DFT results

Crystal	System	Method	Remark	Contact hyperfine parameter for O-17 [MHz]	Principal value of A(¹⁷O) with the smallest magnitude [MHz]	Intermediate-magnitude ¹⁷O A-tensor principal component [MHz]	Largest-magnitude principal component of the oxygen-17 hyperfine interaction [MHz]
low-density amorphous structure of InGaZnO$_4$ at 4.75 grams per cubic centimetre	O atom (neighbours Ga at 1.84 Å (which has 3 O), Zn at 1.92 Å (4 O), In at 2.08 Å (5 O); 2.85 Å from the defect) at an O vacancy (charge +1; the missing O was bonded to 2 In and 1 Ga; nearest metals In at 1.8 Å, Ga at 2.0 Å, Zn at 3.0 Å, In at 3.1 Å and Ga at 3.4 Å)	LAK on r²SCAN geometries	not checked against measurements; a learned potential made the glass; this form is never the stable one in HSE06	-36.0	-23.9	-24.3	-59.8
amorphous Ga$_2$O$_3$	O atom (neighbours Ga at 1.93 Å (which has 6 O), Ga at 1.95 Å (5 O), Ga at 1.96 Å (5 O), Ga at 2.04 Å (4 O); 4.39 Å from the defect) at an O vacancy holding one H (charge 0; as H on metal; the missing O was bonded to 3 Ga; nearest metals Ga at 1.8 Å, Ga at 2.0 Å, Ga at 2.6 Å, Ga at 2.7 Å and Ga at 3.0 Å)	HSE06 on r²SCAN geometries	not checked against measurements; a learned potential made the glass; it may ionize in a larger cell; this form is never the stable one in HSE06	-74.2	-67.1	-67.2	-88.4